First-principles data

InGaZnO4 in P2/m, Re on Ga's site, Ga and Zn ordered in rows, charge +1, spin 3/2, about C1 symmetry, nucleus: O with 1 Re at 1.93 Å and 2 Zn at 1.98 to 2.07 Å, 1.93 Å from the atom with the most spin
functional: r²SCAN on HSE06 geometries
remark: in a test radical the isotropic part was over 25% off the all-electron value
¹⁷O isotropic hyperfine coupling constant: -15.0 MHz
A_dip(¹⁷O) (A∥ = A_iso + 2A_dip): 4.99 MHz

4H-SiC in P63mc, Sc on Si's site next to interstitial C, on the quasi-cubic site of Si, net spin 0 μB at charge +3 and 1 μB at charge +2
functional: HSE06 hybrid DFT
remark: the same atoms are lower as another defect; one charge is never the lowest (negative U); an unsure charge correction; such energies were too low in their lab check
vertical emission energy for radiative electron capture at charge state +3: 2.35 eV
vertical valence-band-to-defect transition energy, initial charge +3: 0.79 eV

hydroxylated α-Al2O3(1-102) slab bearing 4.1 terminal and 4.1 bridged OH per square nanometer of surface, band of the bend of OH bonded to three Al (the lower in wavenumber of 2 such; 4 modes per cell) at the reacting site before the step O-H* + HfCl4 → O-HfCl3* + HCl, supercell cross-section 1.2 nm²
functional: rev-vdW-DF2
remark: such values missed their lab check in r2SCAN+rVV10
harmonic vibrational frequency (intensity-weighted average): 1087 1/cm

short-circuited Pt(111)/wurtzite Al0.67Sc0.33N(0001)/Pt(111) capacitor, 8-cation-plane film, zigzag-chain ordered alloy, fcc Pt electrodes strained in-plane to match the film, sharp interfaces, single domain, Ru monolayer in place of the interfacial Pt plane of the top electrode, P directed away from the top interface
functional: TASK on r²SCAN+rVV10 geometries
remark: the same calculation in HSE06 missed its lab check; an electrode reconstructed
conduction-band offset from the electrode Fermi level (P away from the interface): 2.01 eV
Φn (P pointing toward the interface): 2.74 eV
φBp at the interface where P points from the electrode into the film: 1.99 eV
hole SBH at the interface on the head side of the polarization vector: 1.26 eV

reaction Si2H6* → SiH3SiH2* + H* on Si-terminated PtSi(011) (axes b < a < c) precovered with 5.1 F per nm², cell cross-section 1.58 nm^2
functional: harmonic transition-state theory on rev-vdW-DF2
remark: this method missed its lab check on clean surfaces' barriers; it may split as it lands
log10 of the forward rate coefficient in s⁻¹ at 200 °C: 8.7
log10 of the forward rate coefficient in s⁻¹ at 300 °C: 9.4
log10 of the forward rate coefficient in s⁻¹ at 400 °C: 9.8

monoclinic ZrO2 in P21/c, Au on Zr's site, net spin 0 μB at charge +1 and 1 μB at charge 0
functional: HISS
remark: one charge is never the lowest (negative U); the host also self-traps holes; such values missed their lab check
vertical valence-band-to-defect transition energy, initial charge +1: 5.06 eV

SiO2 on a Si(001) substrate, Si dangling bond (backed by three Si, a model of the Pb1 centre) near the interface, 0.6 Å into the Si from interface 2, total charge 0, reaction: Si-H + H2S → Si-SH + H2
functional: r²SCAN+rVV10 + transition-state theory with a kT/h prefactor
remark: one path at one site in one model; the reactants have a lower arrangement; not checked against measurements
decadic logarithm of the forward rate constant in 1/s, corrected for zero-point energy, at 125 °C: -3.2
decadic logarithm of the forward rate constant in 1/s, corrected for zero-point energy, at 400 °C: 3.6

(101) surface of α-cristobalite SiO2 with a single-silanol density of 4.9 nm⁻², Mn atom (in HMnS; bonded to S, and to 2 O of the surface) of the adsorbed product of the step O-Mn(EtCp)* + H2S → O-Mn(SH)* + EtCpH (earlier: Mn(EtCp)2 binds at O-H and loses EtCp as EtCpH), 0.61 nm⁻² coverage
functional: PBEsol ΔSCF on r²SCAN+rVV10 geometries
remark: its lab check passed, but had no case like this; its calibration, in a metal, may not carry over; the product may have lower forms; less sure, as electrons probably drifted into a level that the hole pulls down; about the mean of a spin-split line; less sure for a transition metal in a compound
BE(Mn 2p3/2) relative to E_vac of the surface prior to adsorption (single-line experimental calibration): 646.64 eV